Simulation summary

crystal	symmetry	method	remark	result
rhombohedral lithium indium phosphate	-	r²SCAN	-	elastic constant (C11) 163 GPa; elastic constant (C12) 65.9 GPa; elastic constant (C13) 68.5 GPa; elastic constant (C33) 126 GPa; elastic constant (C44) 53.6 GPa; elastic constant (C14) -4.4 GPa
lanthanum aluminum telluride La₃AlTe₆	Cmc2₁, #36	r²SCAN+rVV10	-	elastic constant (C44) 13.3 GPa; elastic constant (C55) 16.5 GPa; elastic constant (C66) 17.8 GPa
AgCu2GeS4	I-42m	r²SCAN	-	elastic constant (C11) 97.7 GPa; elastic constant (C12) 72.1 GPa; elastic constant (C13) 67.4 GPa; elastic constant (C33) 94.0 GPa; elastic constant (C44) 32.4 GPa; elastic constant (C66) 39.6 GPa
zirconium rhodium nitride Zr₃RhN	Cmcm, #63	r²SCAN	-	elastic constant (C11) 262 GPa; elastic constant (C12) 142 GPa; elastic constant (C13) 117 GPa; elastic constant (C22) 251 GPa; elastic constant (C23) 115 GPa; elastic constant (C33) 282 GPa
Sb₂Te	Cmcm, #63	r²SCAN+rVV10	-	elastic constant (C44) 5.9 GPa; elastic constant (C55) 9.7 GPa; elastic constant (C66) 10.2 GPa
C₁₂H₂₄Cl₂CuMn₂N₄O₈	P1̄, #2	r²SCAN+rVV10	-	elastic constant (C24) -1.5 GPa; elastic constant (C25) -2.2 GPa; elastic constant (C26) -2.5 GPa; elastic constant (C34) 2.3 GPa; elastic constant (C35) -4.0 GPa; elastic constant (C36) -1.5 GPa
chalcophanite (ZnMn₃O₇·3H₂O)	-	r²SCAN+U+rVV10	-	elastic constant (C15) -5.7 GPa
C20H14CdN16S2	P-1	r²SCAN+rVV10	-	elastic constant (C44) 15.3 GPa; elastic constant (C55) 12.0 GPa; elastic constant (C66) 10.3 GPa; elastic constant (C14) 2.8 GPa; elastic constant (C15) -5.1 GPa; elastic constant (C16) -2.4 GPa
Sc-Mg compound Sc₅Mg	Cm, #8	r²SCAN	-	elastic constant (C44) 27.0 GPa; elastic constant (C55) 34.2 GPa; elastic constant (C66) 28.3 GPa; elastic constant (C15) -8.2 GPa; elastic constant (C25) 10.4 GPa; elastic constant (C35) 1.6 GPa
Sr3Ca4Bi4	Immm	r²SCAN+rVV10	-	elastic constant (C11) 58.8 GPa; elastic constant (C12) 19.3 GPa; elastic constant (C13) 18.8 GPa; elastic constant (C22) 64.0 GPa; elastic constant (C23) 16.0 GPa; elastic constant (C33) 66.8 GPa
La2CuZn3	Pmm2	r²SCAN	-	elastic constant (C44) 28.6 GPa; elastic constant (C55) 11.0 GPa; elastic constant (C66) 8.8 GPa
La-Zr-Zn compound LaZr₂Zn	P4mm, #99	r²SCAN	-	elastic constant (C11) 96.6 GPa; elastic constant (C12) 26.6 GPa; elastic constant (C13) 57.8 GPa; elastic constant (C33) 86.4 GPa; elastic constant (C44) 36.5 GPa; elastic constant (C66) 38.5 GPa
Sr-Rh-Ir compound SrRhIr	Imma, #74	r²SCAN	-	elastic constant (C11) 222 GPa; elastic constant (C12) 98.9 GPa; elastic constant (C13) 125 GPa; elastic constant (C22) 210 GPa; elastic constant (C23) 92.5 GPa; elastic constant (C33) 196 GPa
Sc-Au-Sn compound Sc₄Au₃Sn	R3̄m, #166	r²SCAN	-	elastic constant (C11) 161 GPa; elastic constant (C12) 79.8 GPa; elastic constant (C13) 67.4 GPa; elastic constant (C33) 89.4 GPa; elastic constant (C44) 24.1 GPa; elastic constant (C14) -16.4 GPa
NiSe₃O₉	Cc, #9	r²SCAN+U	-	elastic constant (C11) 64.5 GPa; elastic constant (C12) 34.2 GPa; elastic constant (C13) 22.3 GPa; elastic constant (C22) 56.6 GPa; elastic constant (C23) 31.8 GPa; elastic constant (C33) 47.3 GPa
Zr5Ga2Sb	I4/mcm	r²SCAN	-	elastic constant (C11) 214 GPa; elastic constant (C12) 74.3 GPa; elastic constant (C13) 78.7 GPa; elastic constant (C33) 175 GPa; elastic constant (C44) 65.2 GPa; elastic constant (C66) 70.9 GPa
Zn(N₃)₂ (zinc azide)	C2, #5	r²SCAN	-	elastic constant (C44) 6.5 GPa; elastic constant (C55) 3.7 GPa; elastic constant (C66) 14.2 GPa; elastic constant (C15) -4.1 GPa; elastic constant (C25) 2.4 GPa; elastic constant (C35) 4.4 GPa
Sc-Rh-Ir compound ScRh₂Ir	Cmmm, #65	r²SCAN	-	elastic constant (C44) 154 GPa; elastic constant (C55) 74.0 GPa; elastic constant (C66) 153 GPa
yttrium scandium tin oxide Y₂Sc₄Sn₃O₂	I4/mmm, #139	r²SCAN	-	elastic constant (C11) 157 GPa; elastic constant (C12) 74.2 GPa; elastic constant (C13) 42.4 GPa; elastic constant (C33) 160 GPa; elastic constant (C44) 48.2 GPa; elastic constant (C66) 83.1 GPa
YH₃ (yttrium trihydride)	P6₃cm, #185	r²SCAN	-	elastic constant (C11) 190 GPa; elastic constant (C12) 53.2 GPa; elastic constant (C13) 19.5 GPa; elastic constant (C33) 173 GPa; elastic constant (C44) 40.7 GPa
Ba-In-Ga-Sn compound Ba₃InGaSn₂	Imm2, #44	r²SCAN	-	elastic constant (C44) 16.2 GPa; elastic constant (C55) 16.3 GPa; elastic constant (C66) 28.8 GPa
AgAsO₃	C2/m, #12	r²SCAN	elastically unstable	elastic constant (C11) 306 GPa; elastic constant (C12) 117 GPa; elastic constant (C13) 67.6 GPa; elastic constant (C22) 236 GPa; elastic constant (C23) 56.4 GPa; elastic constant (C33) 165 GPa
barium iron indium oxide Ba₃Fe₂InO₈	P3̄m1, #164	r²SCAN+U	-	elastic constant (C11) 150 GPa; elastic constant (C12) 58.4 GPa; elastic constant (C13) 55.9 GPa; elastic constant (C33) 213 GPa; elastic constant (C44) 35.8 GPa; elastic constant (C14) -3.8 GPa
Sr₂CuWO₆ (strontium copper tungstate)	I4/m, #87	r²SCAN	-	elastic constant (C16) 3.5 GPa